With DFT-LDA, we obtain for VWO5 (I4mm, No. 107) (remark: doubtful: it includes the strain energy of another functional's geometry) a formation energy per atom of -2.4 eV/atom.

Calculations on CoPt2NiSi4 (Pm, No. 6) with MS2 (remark: doubtful: it includes the strain energy of another functional's geometry) yield a formation energy per atom of -0.5 eV/atom.